Calculated properties

r²SCAN+rVV10 run on HgZn2Se3 in Cc, monoclinic, mercury–zinc anti-site defect pair, charge: 0 finished: close anti-site pair energy = 0.05 eV
r²SCAN+rVV10 with HSE06 band edges run on ordered Hg0.125Cd0.875Te in F-43m, cubic, F at the Te position, Wyckoff 16e, fractional coordinates (0.87, 0.87, 0.87), defect formation energy minimized over allowed chemical potentials finished: energy of formation for net charge +1 with the electron chemical potential at the VBM = 0.80 eV, energy of formation for net charge -1 with the electron chemical potential at the VBM = 2.45 eV
DFT-HSE06 run on hexagonal germanium(IV) oxide, complex of a vacant Ge site and a H interstitial defect (remark: v_Ge–H_i(-3) may not be converged; v_Ge–H_i can rearrange into a lower defect) finished: metastable ε(2-/3-) − Ev = 4.00 eV, metastable Ec − ε(2-/3-) = 1.47 eV
PBE0 run on hafnon (hafnium(IV) silicate), complex of P at the Si position and P at the Si position (remark: some electrons of P_Si–P_Si(-4) may be the host's own; P_Si–P_Si(-4) may not be converged) finished: ε(2-/4-) − Ev = 6.86 eV